Simulation summary

Calculations on CaCdZn (Ima2) with PET-MAD-S 1.6 (machine-learned potential) yield a shear modulus (Hill average) of 19.13 GPa and a Young's modulus (Hill average) of 49.91 GPa.